Calculated properties

transition-state theory with Eckart tunneling on PBE0-D3(BJ)//ωB97X-D3(BJ) run on vapor-phase abstraction reaction of In(CH3)3 with fluorine atoms producing In(CH2)(CH3)2 and HF (remark: in ωB97M-V at 300 °C it's limited by collisions, so only an upper bound; overstated, as the saddle lies below the reactants; the pair may be trapped as a complex) finished: log10 of the rate constant in cm³ molecule⁻¹ s⁻¹ (100 °C, high-pressure limit) = -9.3, log10 of the rate constant in cm³ molecule⁻¹ s⁻¹ (200 °C, high-pressure limit) = -9.2, log10 of the rate constant in cm³ molecule⁻¹ s⁻¹ (300 °C, high-pressure limit) = -9.2, log10 of the rate constant in cm³ molecule⁻¹ s⁻¹ (400 °C, high-pressure limit) = -9.1
transition-state theory with Eckart tunneling on PBE0-D3(BJ)//ωB97X-D3(BJ) run on gas-phase silylation MoHCp(CO)3 + Si2H6 → Mo(SiH3)Cp(CO)3 + SiH4 (remark: not checked against measurements) finished: log10 of the rate constant in cm³ molecule⁻¹ s⁻¹ (100 °C, high-pressure limit) = -51.1, log10 of the rate constant in cm³ molecule⁻¹ s⁻¹ (200 °C, high-pressure limit) = -43.5, log10 of the rate constant in cm³ molecule⁻¹ s⁻¹ (300 °C, high-pressure limit) = -38.5, log10 of the rate constant in cm³ molecule⁻¹ s⁻¹ (400 °C, high-pressure limit) = -34.9
transition-state theory with Eckart tunneling on r2SCAN-D4//ωB97X-D3(BJ) run on the gas-phase addition MoO2(acac)2 + CH3OH → MoO(CH3O)(acac)2(OH), acac: acetylacetonate (remark: not checked against measurements; part of the path wasn't followed, so the barrier may be higher; may be far slower at low pressure) finished: log10 of the rate constant in cm³ molecule⁻¹ s⁻¹ (100 °C, high-pressure limit) = -24.4, log10 of the rate constant in cm³ molecule⁻¹ s⁻¹ (200 °C, high-pressure limit) = -22.5, log10 of the rate constant in cm³ molecule⁻¹ s⁻¹ (300 °C, high-pressure limit) = -21.3, log10 of the rate constant in cm³ molecule⁻¹ s⁻¹ (400 °C, high-pressure limit) = -20.3
transition-state theory with Eckart tunneling on CCSD(T)//ωB97X-D3(BJ) run on gas-phase proton-transfer reaction SiH2Cl2 + CH3CH2OH → SiH2ClOCH2CH3 + HCl (remark: the same calculation in ωB97M-V missed its lab check on rates; part of the path wasn't followed, so the barrier may be higher) finished: log10 of the rate constant in cm³ molecule⁻¹ s⁻¹ (100 °C, high-pressure limit) = -20.3, log10 of the rate constant in cm³ molecule⁻¹ s⁻¹ (200 °C, high-pressure limit) = -19.1, log10 of the rate constant in cm³ molecule⁻¹ s⁻¹ (300 °C, high-pressure limit) = -18.4, log10 of the rate constant in cm³ molecule⁻¹ s⁻¹ (400 °C, high-pressure limit) = -17.8
transition-state theory with Eckart tunneling on ωB97M-V//ωB97X-D3(BJ) run on gas-phase oxygen atom transfer reaction Ir(CH2CHCH2)(CO)3 + N2O → IrO(CH2CHCH2)(CO)3 + N2 (remark: this method missed its lab check on rates; the pair may be trapped as a complex; a far lower saddle may exist) finished: log10 of the rate constant in cm³ molecule⁻¹ s⁻¹ (100 °C, high-pressure limit) = -38.1, log10 of the rate constant in cm³ molecule⁻¹ s⁻¹ (200 °C, high-pressure limit) = -32.7, log10 of the rate constant in cm³ molecule⁻¹ s⁻¹ (300 °C, high-pressure limit) = -29.2, log10 of the rate constant in cm³ molecule⁻¹ s⁻¹ (400 °C, high-pressure limit) = -26.7
transition-state theory with Eckart tunneling on r2SCAN-D4//ωB97X-D3(BJ) run on exchange reaction In(CH3)3(g) + TiCl4(g) → In(CH3)2Cl(g) + Ti(CH3)Cl3(g) (remark: not checked against measurements; part of the path wasn't followed, so the barrier may be higher; overstated, as the saddle lies below the reactants) finished: log10 of the rate constant in cm³ molecule⁻¹ s⁻¹ (100 °C, high-pressure limit) = -15.9, log10 of the rate constant in cm³ molecule⁻¹ s⁻¹ (200 °C, high-pressure limit) = -15.8, log10 of the rate constant in cm³ molecule⁻¹ s⁻¹ (300 °C, high-pressure limit) = -15.7, log10 of the rate constant in cm³ molecule⁻¹ s⁻¹ (400 °C, high-pressure limit) = -15.6
transition-state theory with Eckart tunneling on CCSD(T)//ωB97X-D3(BJ) run on bimolecular gas-phase abstraction step SiCl3 + CoCl2 → SiCl4 + CoCl (remark: not checked against measurements; in ωB97M-V at 300 °C it's limited by collisions, so only an upper bound; overstated, as the saddle lies below the reactants; its basis overbinds saddles with such heavy atoms, so the barrier is probably too low) finished: log10 of the rate constant in cm³ molecule⁻¹ s⁻¹ (100 °C, high-pressure limit) = -9.6, log10 of the rate constant in cm³ molecule⁻¹ s⁻¹ (200 °C, high-pressure limit) = -9.5, log10 of the rate constant in cm³ molecule⁻¹ s⁻¹ (300 °C, high-pressure limit) = -9.5, log10 of the rate constant in cm³ molecule⁻¹ s⁻¹ (400 °C, high-pressure limit) = -9.4
transition-state theory with Eckart tunneling on PBE0-D3(BJ)//ωB97X-D3(BJ) run on the gas-phase ligand exchange MoO2(acac)2 + BCl3 → MoO2(acac)Cl + BCl2OC(CH3)(CHC(CH3)(O)), acac: acetylacetonate (remark: not checked against measurements; part of the path wasn't followed, so the barrier may be higher) finished: log10 of the rate constant in cm³ molecule⁻¹ s⁻¹ (100 °C, high-pressure limit) = -19.7, log10 of the rate constant in cm³ molecule⁻¹ s⁻¹ (200 °C, high-pressure limit) = -18.8, log10 of the rate constant in cm³ molecule⁻¹ s⁻¹ (300 °C, high-pressure limit) = -18.3, log10 of the rate constant in cm³ molecule⁻¹ s⁻¹ (400 °C, high-pressure limit) = -17.8
transition-state theory with Eckart tunneling on PW6B95-D3(BJ)//ωB97X-D3(BJ) run on bimolecular gas-phase abstraction step NH2 + Al(C2H5)3 → NH3 + Al(C2H4)(C2H5)2 (remark: in ωB97M-V at 300 °C it's limited by collisions, so only an upper bound; overstated, as the saddle lies below the reactants) finished: log10 of the rate constant in cm³ molecule⁻¹ s⁻¹ (100 °C, high-pressure limit) = -9.2, log10 of the rate constant in cm³ molecule⁻¹ s⁻¹ (200 °C, high-pressure limit) = -9.2, log10 of the rate constant in cm³ molecule⁻¹ s⁻¹ (300 °C, high-pressure limit) = -9.1, log10 of the rate constant in cm³ molecule⁻¹ s⁻¹ (400 °C, high-pressure limit) = -9.1
transition-state theory with Eckart tunneling on CCSD(T)//ωB97X-D3(BJ) run on gas-phase proton-transfer reaction SiHClI2 + HI → SiHI3 + HCl (remark: the same calculation in ωB97M-V missed its lab check on rates; its basis overbinds saddles with such heavy atoms, so the barrier is probably too low) finished: log10 of the rate constant in cm³ molecule⁻¹ s⁻¹ (100 °C, high-pressure limit) = -37.5, log10 of the rate constant in cm³ molecule⁻¹ s⁻¹ (200 °C, high-pressure limit) = -32.4, log10 of the rate constant in cm³ molecule⁻¹ s⁻¹ (300 °C, high-pressure limit) = -29.0, log10 of the rate constant in cm³ molecule⁻¹ s⁻¹ (400 °C, high-pressure limit) = -26.6
transition-state theory with Eckart tunneling on CCSD(T)//ωB97X-D3(BJ) run on gas-phase insertion reaction of SiF2 with CuI giving Cu(SiF2I) (remark: the same calculation in ωB97M-V missed its lab check on rates; in ωB97M-V at 300 °C it's limited by collisions, so only an upper bound; part of the path wasn't followed, so the barrier may be higher; overstated, as the saddle lies below the reactants; may be far slower at low pressure; its basis overbinds saddles with such heavy atoms, so the barrier is probably too low) finished: log10 of the rate constant in cm³ molecule⁻¹ s⁻¹ (100 °C, high-pressure limit) = -9.5, log10 of the rate constant in cm³ molecule⁻¹ s⁻¹ (200 °C, high-pressure limit) = -9.4, log10 of the rate constant in cm³ molecule⁻¹ s⁻¹ (300 °C, high-pressure limit) = -9.4, log10 of the rate constant in cm³ molecule⁻¹ s⁻¹ (400 °C, high-pressure limit) = -9.4
transition-state theory with Eckart tunneling on r2SCAN-D4//ωB97X-D3(BJ) run on the gas-phase ligand exchange WOF4 + Ga(CH3)3 → WO(CH3)F3 + Ga(CH3)2F (remark: not checked against measurements; a lower saddle may exist) finished: log10 of the rate constant in cm³ molecule⁻¹ s⁻¹ (100 °C, high-pressure limit) = -17.3, log10 of the rate constant in cm³ molecule⁻¹ s⁻¹ (200 °C, high-pressure limit) = -16.8, log10 of the rate constant in cm³ molecule⁻¹ s⁻¹ (300 °C, high-pressure limit) = -16.4, log10 of the rate constant in cm³ molecule⁻¹ s⁻¹ (400 °C, high-pressure limit) = -16.1
transition-state theory with Eckart tunneling on PW6B95-D3(BJ)//ωB97X-D3(BJ) run on the gas-phase oxidative addition MoBr4 + CH4 → MoH(CH3)Br4 (remark: the same calculation in ωB97M-V missed its lab check on rates; needs a change of spin, so may be far slower; may be far slower at low pressure) finished: log10 of the rate constant in cm³ molecule⁻¹ s⁻¹ (100 °C, singlet path, high-pressure limit) = -43.1, log10 of the rate constant in cm³ molecule⁻¹ s⁻¹ (200 °C, singlet path, high-pressure limit) = -36.7, log10 of the rate constant in cm³ molecule⁻¹ s⁻¹ (300 °C, singlet path, high-pressure limit) = -32.4, log10 of the rate constant in cm³ molecule⁻¹ s⁻¹ (400 °C, singlet path, high-pressure limit) = -29.4
transition-state theory with Eckart tunneling on r2SCAN-D4//ωB97X-D3(BJ) run on gas-phase protolysis Pt(CH2CHCH2)2 + CH3C(O)OH → Pt(CH2CHCH2)(CH3C(O)O) + CH3CHCH2 (remark: the same calculation in ωB97M-V missed its lab check on rates; part of the path wasn't followed, so the barrier may be higher) finished: log10 of the rate constant in cm³ molecule⁻¹ s⁻¹ (100 °C, high-pressure limit) = -18.6, log10 of the rate constant in cm³ molecule⁻¹ s⁻¹ (200 °C, high-pressure limit) = -17.9, log10 of the rate constant in cm³ molecule⁻¹ s⁻¹ (300 °C, high-pressure limit) = -17.4, log10 of the rate constant in cm³ molecule⁻¹ s⁻¹ (400 °C, high-pressure limit) = -17.0
transition-state theory with Eckart tunneling on PBE0-D3(BJ)//ωB97X-D3(BJ) run on the gas-phase ligand exchange SiH2I2 + SiH2I2 → SiHI3 + SiH3I (remark: not checked against measurements) finished: log10 of the rate constant in cm³ molecule⁻¹ s⁻¹ (100 °C, high-pressure limit) = -35.9, log10 of the rate constant in cm³ molecule⁻¹ s⁻¹ (200 °C, high-pressure limit) = -31.5, log10 of the rate constant in cm³ molecule⁻¹ s⁻¹ (300 °C, high-pressure limit) = -28.7, log10 of the rate constant in cm³ molecule⁻¹ s⁻¹ (400 °C, high-pressure limit) = -26.6
transition-state theory with Eckart tunneling on PBE0-D3(BJ)//ωB97X-D3(BJ) run on the gas-phase ligand exchange Al(CH3)2Cl + SnCl4 → Al(CH3)Cl2 + Sn(CH3)Cl3 (remark: not checked against measurements; overstated, as the saddle lies below the reactants) finished: log10 of the rate constant in cm³ molecule⁻¹ s⁻¹ (100 °C, high-pressure limit) = -14.6, log10 of the rate constant in cm³ molecule⁻¹ s⁻¹ (200 °C, high-pressure limit) = -14.7, log10 of the rate constant in cm³ molecule⁻¹ s⁻¹ (300 °C, high-pressure limit) = -14.8, log10 of the rate constant in cm³ molecule⁻¹ s⁻¹ (400 °C, high-pressure limit) = -14.8
transition-state theory with Eckart tunneling on PBE0-D3(BJ)//ωB97X-D3(BJ) run on gas-phase ligand-exchange reaction Hf(N(CH3)2)4 + SiCl4 → Hf(N(CH3)2)3Cl + SiCl3N(CH3)2 (remark: not checked against measurements; a far lower saddle may exist; overstated, as the saddle lies below the reactants) finished: log10 of the rate constant in cm³ molecule⁻¹ s⁻¹ (100 °C, high-pressure limit) = -11.7, log10 of the rate constant in cm³ molecule⁻¹ s⁻¹ (200 °C, high-pressure limit) = -12.8, log10 of the rate constant in cm³ molecule⁻¹ s⁻¹ (300 °C, high-pressure limit) = -13.5, log10 of the rate constant in cm³ molecule⁻¹ s⁻¹ (400 °C, high-pressure limit) = -13.9
transition-state theory with Eckart tunneling on PBE0-D3(BJ)//ωB97X-D3(BJ) run on the gas-phase abstraction CoH(PF3)4 + H → Co(PF3)4 + H2 (remark: not checked against measurements; in ωB97M-V at 300 °C it's limited by collisions, so only an upper bound; part of the path wasn't followed, so the barrier may be higher; overstated, as the saddle lies below the reactants) finished: log10 of the rate constant in cm³ molecule⁻¹ s⁻¹ (100 °C, high-pressure limit) = -8.7, log10 of the rate constant in cm³ molecule⁻¹ s⁻¹ (200 °C, high-pressure limit) = -8.6, log10 of the rate constant in cm³ molecule⁻¹ s⁻¹ (300 °C, high-pressure limit) = -8.6, log10 of the rate constant in cm³ molecule⁻¹ s⁻¹ (400 °C, high-pressure limit) = -8.5
transition-state theory with Eckart tunneling on PBE0-D3(BJ)//ωB97X-D3(BJ) run on gas-phase proton-transfer reaction Si(OCH3)4 + CH3SH → Si(OCH3)3(SCH3) + CH3OH (remark: the same calculation in ωB97M-V missed its lab check on rates) finished: log10 of the rate constant in cm³ molecule⁻¹ s⁻¹ (100 °C, high-pressure limit) = -32.1, log10 of the rate constant in cm³ molecule⁻¹ s⁻¹ (200 °C, high-pressure limit) = -28.4, log10 of the rate constant in cm³ molecule⁻¹ s⁻¹ (300 °C, high-pressure limit) = -26.0, log10 of the rate constant in cm³ molecule⁻¹ s⁻¹ (400 °C, high-pressure limit) = -24.3
transition-state theory with Eckart tunneling on CCSD(T)//ωB97X-D3(BJ) run on the gas-phase protolysis BH(CH3)2 + H2 → BH2CH3 + CH4 (remark: the same calculation in ωB97M-V missed its lab check on rates) finished: log10 of the rate constant in cm³ molecule⁻¹ s⁻¹ (100 °C, high-pressure limit) = -27.2, log10 of the rate constant in cm³ molecule⁻¹ s⁻¹ (200 °C, high-pressure limit) = -24.1, log10 of the rate constant in cm³ molecule⁻¹ s⁻¹ (300 °C, high-pressure limit) = -22.1, log10 of the rate constant in cm³ molecule⁻¹ s⁻¹ (400 °C, high-pressure limit) = -20.7
transition-state theory with Eckart tunneling on ωB97M-V//ωB97X-D3(BJ) run on the gas-phase ligand exchange SiHCl(CH2CH3)2 + Zn(C2H5)2 → SiH(CH2CH3)3 + Zn(C2H5)Cl (remark: not checked against measurements) finished: log10 of the rate constant in cm³ molecule⁻¹ s⁻¹ (100 °C, high-pressure limit) = -30.8, log10 of the rate constant in cm³ molecule⁻¹ s⁻¹ (200 °C, high-pressure limit) = -27.8, log10 of the rate constant in cm³ molecule⁻¹ s⁻¹ (300 °C, high-pressure limit) = -25.8, log10 of the rate constant in cm³ molecule⁻¹ s⁻¹ (400 °C, high-pressure limit) = -24.4
transition-state theory with Eckart tunneling on PBE0-D3(BJ)//ωB97X-D3(BJ) run on the gas-phase insertion Ti(CH3)Cl3 + SiCl2 → Ti(SiCl2CH3)Cl3 (remark: the same calculation in ωB97M-V missed its lab check on rates; may be far slower at low pressure) finished: log10 of the rate constant in cm³ molecule⁻¹ s⁻¹ (100 °C, high-pressure limit) = -13.8, log10 of the rate constant in cm³ molecule⁻¹ s⁻¹ (200 °C, high-pressure limit) = -14.0, log10 of the rate constant in cm³ molecule⁻¹ s⁻¹ (300 °C, high-pressure limit) = -14.1, log10 of the rate constant in cm³ molecule⁻¹ s⁻¹ (400 °C, high-pressure limit) = -14.1
transition-state theory with Eckart tunneling on PBE0-D3(BJ)//ωB97X-D3(BJ) run on the gas-phase reaction Ru(C2H5)Cp(CO)2 + SiF(OH)(OSiH3)2 → Ru(OSiF(OSiH3)2)Cp(CO)2 + C2H6, second reactant: a molecular model of a silanol beside a fluoride; surface modeled: silica (remark: not checked against measurements; one step's saddle wasn't found in DFT) finished: log10 of the rate constant in cm³ molecule⁻¹ s⁻¹ (100 °C, high-pressure limit) = -33.3, log10 of the rate constant in cm³ molecule⁻¹ s⁻¹ (200 °C, high-pressure limit) = -29.9, log10 of the rate constant in cm³ molecule⁻¹ s⁻¹ (300 °C, high-pressure limit) = -27.7, log10 of the rate constant in cm³ molecule⁻¹ s⁻¹ (400 °C, high-pressure limit) = -26.1
transition-state theory with Eckart tunneling on PBE0-D3(BJ)//ωB97X-D3(BJ) run on the gas-phase protolysis SiCl(CH3)3 + CH3SH → SiCl(CH3)2(SCH3) + CH4 (remark: the same calculation in ωB97M-V missed its lab check on rates) finished: log10 of the rate constant in cm³ molecule⁻¹ s⁻¹ (100 °C, high-pressure limit) = -41.9, log10 of the rate constant in cm³ molecule⁻¹ s⁻¹ (200 °C, high-pressure limit) = -36.1, log10 of the rate constant in cm³ molecule⁻¹ s⁻¹ (300 °C, high-pressure limit) = -32.4, log10 of the rate constant in cm³ molecule⁻¹ s⁻¹ (400 °C, high-pressure limit) = -29.7
transition-state theory with Eckart tunneling on PW6B95-D3(BJ)//ωB97X-D3(BJ) run on vapor-phase abstraction reaction of Al(CH3)3 with oxygen atoms producing Al(CH2)(CH3)2 and OH (remark: in ωB97M-V at 300 °C it's limited by collisions, so only an upper bound; overstated, as the saddle lies below the reactants; the pair may be trapped as a complex) finished: log10 of the rate constant in cm³ molecule⁻¹ s⁻¹ (100 °C, high-pressure limit) = -9.2, log10 of the rate constant in cm³ molecule⁻¹ s⁻¹ (200 °C, high-pressure limit) = -9.2, log10 of the rate constant in cm³ molecule⁻¹ s⁻¹ (300 °C, high-pressure limit) = -9.1, log10 of the rate constant in cm³ molecule⁻¹ s⁻¹ (400 °C, high-pressure limit) = -9.1
transition-state theory with Eckart tunneling on ωB97M-V//ωB97X-D3(BJ) run on exchange reaction TiBr4(g) + Ga(CH3)3(g) → Ti(CH3)Br3(g) + Ga(CH3)2Br(g) (remark: not checked against measurements) finished: log10 of the rate constant in cm³ molecule⁻¹ s⁻¹ (100 °C, high-pressure limit) = -17.6, log10 of the rate constant in cm³ molecule⁻¹ s⁻¹ (200 °C, high-pressure limit) = -17.1, log10 of the rate constant in cm³ molecule⁻¹ s⁻¹ (300 °C, high-pressure limit) = -16.8, log10 of the rate constant in cm³ molecule⁻¹ s⁻¹ (400 °C, high-pressure limit) = -16.5
transition-state theory with Eckart tunneling on PW6B95-D3(BJ)//ωB97X-D3(BJ) run on gas-phase abstraction by O from Cu(acetylacetonate)2, giving Cu(CH3C(O)CHC(CH2)O)(acetylacetonate) + OH, acac: acetylacetonate (remark: not checked against measurements) finished: log10 of the rate constant in cm³ molecule⁻¹ s⁻¹ (100 °C, quartet path, high-pressure limit) = -12.7, log10 of the rate constant in cm³ molecule⁻¹ s⁻¹ (200 °C, quartet path, high-pressure limit) = -12.5, log10 of the rate constant in cm³ molecule⁻¹ s⁻¹ (300 °C, quartet path, high-pressure limit) = -12.3, log10 of the rate constant in cm³ molecule⁻¹ s⁻¹ (400 °C, quartet path, high-pressure limit) = -12.2
transition-state theory with Eckart tunneling on CCSD(T)//ωB97X-D3(BJ) run on exchange reaction ZrCl4(g) + SiF4(g) → ZrCl3F(g) + SiClF3(g) (remark: not checked against measurements; part of the path wasn't followed, so the barrier may be higher; its basis overbinds saddles with such heavy atoms, so the barrier is probably too low) finished: log10 of the rate constant in cm³ molecule⁻¹ s⁻¹ (100 °C, high-pressure limit) = -25.1, log10 of the rate constant in cm³ molecule⁻¹ s⁻¹ (200 °C, high-pressure limit) = -22.7, log10 of the rate constant in cm³ molecule⁻¹ s⁻¹ (300 °C, high-pressure limit) = -21.1, log10 of the rate constant in cm³ molecule⁻¹ s⁻¹ (400 °C, high-pressure limit) = -20.0
transition-state theory with Eckart tunneling on ωB97M-V//ωB97X-D3(BJ) run on the gas-phase ligand exchange Pt(CH3)2(cod) + Al(CH3)2Cl → Pt(CH3)(cod)Cl + Al(CH3)3, cod: 1,5-cyclooctadiene (remark: not checked against measurements; part of the path wasn't followed, so the barrier may be higher; overstated, as the saddle lies below the reactants) finished: log10 of the rate constant in cm³ molecule⁻¹ s⁻¹ (100 °C, high-pressure limit) = -16.9, log10 of the rate constant in cm³ molecule⁻¹ s⁻¹ (200 °C, high-pressure limit) = -16.4, log10 of the rate constant in cm³ molecule⁻¹ s⁻¹ (300 °C, high-pressure limit) = -16.2, log10 of the rate constant in cm³ molecule⁻¹ s⁻¹ (400 °C, high-pressure limit) = -16.2
transition-state theory with Eckart tunneling on r2SCAN-D4//ωB97X-D3(BJ) run on gas-phase ligand exchange Rh(C2H4)2(acac) + GeH4 → RhH(C2H4)2 + GeH3OC(CH3)(CHC(CH3)(O)), acac: acetylacetonate (remark: not checked against measurements; a far lower saddle may exist) finished: log10 of the rate constant in cm³ molecule⁻¹ s⁻¹ (100 °C, high-pressure limit) = -31.6, log10 of the rate constant in cm³ molecule⁻¹ s⁻¹ (200 °C, high-pressure limit) = -27.7, log10 of the rate constant in cm³ molecule⁻¹ s⁻¹ (300 °C, high-pressure limit) = -25.2, log10 of the rate constant in cm³ molecule⁻¹ s⁻¹ (400 °C, high-pressure limit) = -23.4
transition-state theory with Eckart tunneling on PW6B95-D3(BJ)//ωB97X-D3(BJ) run on gas-phase insertion WH2Cp2 + SiF2 → WH(SiHF2)Cp2 (remark: the same calculation in ωB97M-V missed its lab check on rates; may be far slower at low pressure) finished: log10 of the rate constant in cm³ molecule⁻¹ s⁻¹ (100 °C, high-pressure limit) = -26.2, log10 of the rate constant in cm³ molecule⁻¹ s⁻¹ (200 °C, high-pressure limit) = -23.8, log10 of the rate constant in cm³ molecule⁻¹ s⁻¹ (300 °C, high-pressure limit) = -22.2, log10 of the rate constant in cm³ molecule⁻¹ s⁻¹ (400 °C, high-pressure limit) = -21.1
transition-state theory with Eckart tunneling on PW6B95-D3(BJ)//ωB97X-D3(BJ) run on exchange reaction MoO2F2(g) + SiH(CH3)3(g) → MoH(O)2F(g) + SiF(CH3)3(g) (remark: not checked against measurements) finished: log10 of the rate constant in cm³ molecule⁻¹ s⁻¹ (100 °C, high-pressure limit) = -20.5, log10 of the rate constant in cm³ molecule⁻¹ s⁻¹ (200 °C, high-pressure limit) = -19.3, log10 of the rate constant in cm³ molecule⁻¹ s⁻¹ (300 °C, high-pressure limit) = -18.5, log10 of the rate constant in cm³ molecule⁻¹ s⁻¹ (400 °C, high-pressure limit) = -17.9